[r²SCAN] NiTiSrP2 (I-4m2, tetragonal): ρλ figure of merit along the worst transport axis = 570 ×10⁻¹⁶ Ω m²
[r²SCAN] ZnCa4Ba (P4/mmm, tetragonal): ρλ figure of merit along the worst transport axis = 64.3 ×10⁻¹⁶ Ω m², degree of spin polarization of the current = -4 %
[r²SCAN] Zn6RhBa2 (P-3m1, trigonal): ρλ figure of merit along the worst transport axis = 19.5 ×10⁻¹⁶ Ω m²
[r²SCAN] AlBa3Sb2O9 (P-3m1, trigonal): ρλ figure of merit along the worst transport axis = 261 ×10⁻¹⁶ Ω m²